Calculated properties

At the TASK level, interstitial O near the interface of SiO2 on 4H-SiC(11-20) (1.0 Å into the amorphous SiO2 from interface 2, bonded to 2 Si at charge +2, bonded to 2 Si at charge -2) (remark: one site in one model; includes a wider rearrangement of the stack; its rebonding leaves an atom further out short of a bond; the defect moves or rebonds away from this site; its depth differs with its charge; the same calculation in HSE06 missed its lab check) shows an effective electron correlation energy, U_eff, of the defect in charge state 0 of -0.31 eV.